Computed values

Q: What does HSE06 give for W2Ti [Cmcm]?
A: The D(E) averaged from about 0.2 eV below to about 0.2 eV above E_F is 0.707 states/eV per atom.

Q: What does LDA give for PbSrSbBr [R3m]?
A: The formation energy per atom is -1.16 eV atom⁻¹.

Q: What does rVV10 give for C4Se6 [P2_1/c]?
A: The formation energy per atom is 0.56 eV atom⁻¹.

Task: estimate the LDA result for Ag2HgSiSTe3 [Cm] (remark: doubtful: it includes the strain energy of another functional's geometry).
Answer: formation energy per atom -0.11 eV atom⁻¹